Computed values

PBEsol run on IrPt2Ni5Si8 (Pm) finished: lattice constant a = 7.793 Å, lattice constant b = 3.410 Å, lattice constant c = 7.795 Å, density = 8.856 g/cm³, mean distance to the nearest neighbour = 2.301 Å, β of the conventional cell = 95.03 °
r2SCAN run on Hf2MoSi4Ti (Pmmm) finished: longest distance from Mo to its first shell of neighbours = 2.936 Å
PBE run on ZrTiSi4 (C2/m) finished: density of states within about 0.4 eV of the Fermi level = 0.263 states/eV per atom
LDA run on AuNi2PtSi4 (Pm) (remark: doubtful: it includes the strain energy of another functional's geometry) finished: formation energy = -0.40 eV/atom
LDA run on GeN2OSi (Cm), ε_biax = +1.5% in the (001) plane finished: longest distance from Si to its first shell of neighbours = 1.745 Å, strain normal to the (001) plane = -0.445 %
SevenNet-l3i5 (machine-learned potential) run on AuCu6Sn (P4/mmm) finished: formation energy = 0.01 eV/atom
vdW-DF run on Al3O6Sc (Cm) (remark: doubtful: it includes the strain energy of another functional's geometry) finished: formation energy = -3.38 eV/atom
optB88-vdW run on Pt3Ru5 (P-6m2), ε_biax = +0.8% in the (0001) plane finished: density of states within about 0.2 eV of the Fermi level = 1.148 states/eV per atom